Calculated properties

crystal & space group & case & functional & remark & result \\
\hline
Pt$_7$Cu & No. 225 & averaged over orientations, single crystal with fully diffuse surfaces & r2SCAN + a Boltzmann size-effect model & not checked against measurements; its bulk resistivity comes from a calculation that missed its lab check & ρ$_{film}$ (5 nm, 295 K) 15.3 uOhm cm; ρ$_{film}$ (10 nm, 295 K) 12.6 uOhm cm; ρ$_{film}$ (20 nm, 295 K) 11.1 uOhm cm; ρ$_{film}$ (50 nm, 295 K) 10.3 uOhm cm \\
grain-boundary Co in fcc Cu, S11 (332)[1$\bar{1}$0] symmetric tilt boundary & - & one solute atom per 1.20 nm² & RPBE & the same calculation in r2SCAN missed its lab check & segregation energy at the most stable site, relative to a substitutional site in bulk Cu (negative = favorable segregation) 0.00 eV \\
InGaZnO4 & P2/m & interstitial N, Ga and Zn ordered in rows, charge +1, spin 1, about Cs symmetry, nucleus: O with 2 Ga at 1.87 to 2.06 Å and 2 Zn at 1.98 to 1.99 Å, 3.57 Å from the atom with the most spin & HSE06 & this charge is never the stable one & oxygen-17 hyperfine interaction tensor eigenvalue closest to zero -1.68 MHz; intermediate-magnitude principal value of the ¹⁷O hyperfine tensor -2.33 MHz; largest-magnitude principal value of the ¹⁷O hyperfine tensor -5.79 MHz; A$_{iso}$^core(¹⁷O) 1.07 MHz \\
gas-phase dissociative electron attachment e⁻ + AlMe2(nPr) → AlMe(nPr)⁻ + CH3 & - & - & PBE0-D3(BJ)//ωB97X-D3(BJ) & not checked against measurements & thermodynamic threshold (T = 0 K) 2.53 eV \\
hydroxylated monoclinic HfO2(-111), with 2.3 terminal OH and 2.3 bridging OH per nm² & - & N atom (in C6H17HfN2O; bonded to 2 C and Hf, and to Hf of the surface) of the adsorbed product of the step O-Hf(NEtMe)3* + H2O → O-Hf(NEtMe)2(OH)* + HNEtMe (earlier: Hf(NEtMe)4 binds at O-H and loses NEtMe as HNEtMe), coverage 0.76 per nm² & HSE06 ΔSCF on r2SCAN+rVV10 geometries & its lab check passed, but had no case like this; the product may have lower forms & N 1s BE (vs. E$_{vac}$ of the adsorbate-free surface, one-point calibration to experiment) 403.14 eV \\
amorphous Si$_3$N$_4$ with 4.3 NH$_2$ and 4.3 NH per 100 Å² of surface & - & reaction [C6H4N3]* + MoO2Cl2 → Cl* + [C6H4N3]MoO2Cl at a full inhibitor layer of benzotriazole (bound by benzotriazole + NH2* → C6H4N3* + NH3; 3.4 per nm²), 1.16 nm² cell & optB88-vdW//r2SCAN+rVV10 & not checked against measurements; an unconfirmed saddle; its edge-sharing tetrahedra may be unusually reactive; one patch of a glass that a learned potential made; the slab has a lower form & saddle-point energy relative to the isolated reactants 0.60 eV; E$_a$ from the adsorbed state 1.47 eV \\
wurtzite GaN & P63mc & Si on N's site, in its lowest form at each charge & r2SCAN & not checked against measurements & relaxation volume ΔV$_{rel}$ of the -1 charge state, Fermi energy at the valence band edge 18.5 Å3; relaxation volume (charge state -1, electron reservoir at the CBM) 12.8 Å3; strain derivative of the defect formation energy, dE_f/dε, for biaxial tension in the (001) plane, q = -1, E$_F$ at the VBM -305 meV/%; strain sensitivity of the charged-state formation energy at the VBM, q = -1, uniaxial tensile stress along [100], signed per unit tensile strain -103 meV/% \\
one manganese atom on an unsupported 1H-WS$_2$ monolayer with two neighbouring columns of sulfur removed & - & - & r2SCAN+rVV10 & not checked against measurements; assumes that the spin changes freely & ΔE‡ for passage through the sheet, relative to the landing site 2.72 eV \\
clean tungsten (110) surface & - & ordered monolayer of the phosphonic acid C6H7O3P (R-PO(OH)2 → RPO3* + H2, R = phenyl), 4.72 molecules per nm², 2 per cell & rev-vdW-DF2 & not checked against measurements & per-molecule reaction energy ΔE$_r$ (from the uncoated surface and gaseous reactant, ΔE$_r$ < 0 favorable) -3.75 eV; area-normalised energy of reaction between the uncoated substrate and the vapour (negative when exothermic) -17.7 eV/nm²; work function Φ of the uncoated substrate 5.07 eV \\
reaction Ti(N(CH3)2)2Cl2* → Ti(N(CH3)2)Cl2* + N(CH3)2* on Si-terminated C54-TiSi2(111) & - & - & rev-vdW-DF2 & this method puts whole depositions too far uphill & energy change of the surface reaction, each species adsorbed on its own -0.03 eV \\
reaction [Al(C$_2$O$_4$)(H$_2$O)$_4$]⁺ + C$_2$O$_4$²⁻ ⇌ [Al(C$_2$O$_4$)$_2$(H$_2$O)$_2$]⁻ + 2 H$_2$O in aqueous solution & - & ligand, in any protonation state: oxalate & ωB97M-V/SMD//B3LYP-D4 with no outer waters & this method missed its lab check; the method's mean absolute error on like measurements is 8.1 log units & log10 of the stability constant at 25 °C 20.4; standard Gibbs free energy of reaction at 25 °C -116.7 kJ mol⁻¹ \\
TaCl$_5$ adsorbed on the α-cristobalite SiO$_2$ (101) surface (4.9 single silanols nm⁻²) & - & coverage 0.61 per nm², intact & r2SCAN+rVV10 & - & shortest adsorbate–surface Ta–O distance 2.27 Å; O-H(surf)···Cl hydrogen bond length (shortest, H···Cl) 2.39 Å; maximum change in Ta–Cl bond length upon adsorption 0.088 Å \\